Calculated properties

When ZrTi3Pd4In2Sb2 in C2, #5 is calculated with DFT-HSE06, the mean distance from the Pd site to its 8 nearest neighbours is 2.687 Å.